First-principles data

1. monoclinic K2GeBr4 (space group C2/m), biaxially strained by +0.5% in the (001) plane: DFT-r2SCAN lowest optical phonon at the zone centre (negative if imaginary) -74.30 cm⁻¹, mean electronic relative permittivity 3.708, long-wavelength refractive index (mean over directions) 1.925
2. trigonal PdCd2 (space group P-3m1): DFT (LDA) lowest optical phonon at the zone centre (negative if imaginary) 64.23 cm⁻¹
3. Rb2SnCl2Br4 (space group C2/m): PET-MAD-S 1.6+D3(BJ) (machine-learned potential) lowest optical phonon at the zone centre (negative if imaginary) 18.49 cm⁻¹
4. PdNiP (space group P-62m), on the lattice of FeNiP: DFT-r2SCAN lowest optical phonon at the zone centre (negative if imaginary) 130.1 cm⁻¹
5. In2AlGaSe4 (space group I-42m): DFT-r2SCAN lowest optical phonon at the zone centre (negative if imaginary) 33.46 cm⁻¹
6. cubic YScPtPd (space group F-43m): DFT-HSE06 lowest optical phonon at the zone centre (negative if imaginary) 58.01 cm⁻¹
7. rock-salt BaO (space group Fm-3m), +1% biaxial strain in the (001) plane: PET-OMat-S (machine-learned potential) lowest optical phonon at the zone centre (negative if imaginary) 61.42 cm⁻¹
8. 2H-WS2, [11-20], [0001] shear strain component = +2.25%: rev-vdW-DF2 lowest optical phonon at the zone centre (negative if imaginary) 21.99 cm⁻¹
9. tetragonal Mg2ScCu3 (space group P4/mmm), with the lattice vectors of Mg2ScPd3: DFT-PBEsol lowest optical phonon at the zone centre (negative if imaginary) 86.44 cm⁻¹
10. CsKPdSi2 (space group P-6m2): DFT-r2SCAN lowest optical phonon at the zone centre (negative if imaginary) 26.54 cm⁻¹
11. cubic BeZn3S4 (space group P-43m): PET-OMat-S (machine-learned potential) lowest optical phonon at the zone centre (negative if imaginary) 94.08 cm⁻¹, mean lattice thermal conductivity at 300 K 15.53 W/(m K), mean lattice thermal conductivity at 300 K with a single isotope of each element 16.82 W/(m K)
12. orthorhombic Ga2TaAsO8 (space group Cmmm), -3.6% (010) biaxial strain, out-of-plane dimension fixed: DFT-PBEsol lowest optical phonon at the zone centre (negative if imaginary) -108.7 cm⁻¹, mean electronic relative permittivity 4.740, long-wavelength refractive index (mean over directions) 2.177
13. monoclinic Ge3Se2Te (space group C2/c): PET-MAD-S 1.6 (machine-learned potential) lowest optical phonon at the zone centre (negative if imaginary) -108.1 cm⁻¹
14. orthorhombic CsHg2 (space group Imma): DFT-r2SCAN lowest optical phonon at the zone centre (negative if imaginary) 18.40 cm⁻¹
15. tetragonal VGeAs (space group I4mm): PET-OMAD-S (machine-learned potential) lowest optical phonon at the zone centre (negative if imaginary) 172.3 cm⁻¹
16. tetragonal Ca2AgAu4Sb3 (space group P-4m2): DFT-r2SCAN lowest optical phonon at the zone centre (negative if imaginary) -32.40 cm⁻¹